| formula | system | theory | remark | result |
|---|---|---|---|---|
| amorphous oxide of Ga and Zn in the atomic ratio 2:1 | Ga atom (bonded to 4 O; 3.79 Å from the defect) at an O vacancy holding one H (charge -1; as H on metal; the missing O was bonded to 3 Ga; nearest metals Ga at 1.2 Å, Ga at 1.8 Å, Ga at 2.8 Å, Ga at 2.9 Å and Zn at 3.5 Å) | LAK on r²SCAN geometries | such values missed their lab check; a learned potential made the glass; metals trap two of the electrons | ⁷¹Ga NMR quadrupolar coupling parameter C_Q -26.0 MHz |
| amorphous oxide of In and Ga in the atomic ratio 1:5 | Ga atom (bonded to 4 O; 3.67 Å from the defect) at an O vacancy holding one H (charge +1; as H on metal; the missing O was bonded to 1 In and 2 Ga; nearest metals Ga at 1.6 Å, Ga at 2.0 Å, In at 2.5 Å, Ga at 3.3 Å and Ga at 3.6 Å) | HSE06 on r²SCAN geometries | such values missed their lab check; a learned potential made the glass | ⁷¹Ga NMR quadrupolar coupling parameter C_Q 23.2 MHz |
| glassy Ga2O3 | Ga atom (bonded to 5 O; 2.43 Å from the defect) at interstitial H (charge -1; as a hydroxyl; nearest metals Ga at 2.4 Å, Ga at 2.5 Å, Ga at 2.7 Å, Ga at 2.9 Å and Ga at 3.2 Å) | r²SCAN | such values missed their lab check; a learned potential made the glass; metals trap two of the electrons; includes a lasting rearrangement of the glass | ⁷¹Ga NMR quadrupolar coupling parameter C_Q 8.5 MHz; EFG asymmetry parameter η 0.16 |
| amorphous oxide with a metal composition of In:Ga:Zn = 1:4:1 | Ga atom (bonded to 4 O; 3.61 Å from the defect) at an O vacancy (charge +2; the missing O was bonded to 2 Ga and 1 Zn; nearest metals Ga at 2.3 Å, Zn at 2.4 Å, Ga at 2.6 Å, Ga at 3.5 Å and Ga at 3.6 Å) | LAK on r²SCAN geometries | such values missed their lab check; a learned potential made the glass | ⁷¹Ga NMR quadrupolar coupling parameter C_Q -15.5 MHz |